Formula & Case & Theory & Remark & Result \\
\hline
hydroxylated m-HfO$_2$(-111) (2.3 terminal OH/nm², 2.3 bridging OH/nm²) & reaction MoCl5 → MoCl4* + Cl* at a full inhibitor layer of aniline (bound by aniline + OH* → C6H6N* + H2O; 4.6 per nm²), 1.31 nm² cell & optB88-vdW//r²SCAN+rVV10 & not checked against measurements; from a constrained structure, not a true saddle & energy of the transition state with respect to the separated reactants 5.52 eV; reaction barrier from the adsorbed state 6.27 eV; transition-state destabilization by the inhibitor (positive if raised), inhibited minus uninhibited surface at their respective best sites 8.24 eV \\
bare W(110) & reaction [C6H6N]* + Hf(MeCp)2Me(OMe) → Me* + [C6H6N]Hf(MeCp)2(OMe)* (Hf(MeCp)2Me(OMe) = methoxo(methyl)bis(methylcyclopentadienyl)hafnium) at a full inhibitor layer of aniline (bound by aniline → C6H6N* + ½ H2; 2.7 per nm²), 1.48 nm² cell & optB88-vdW//r²SCAN+rVV10 & not checked against measurements; an unconfirmed saddle & energy of the transition state with respect to the separated reactants 0.37 eV; reaction barrier from the adsorbed state 1.55 eV \\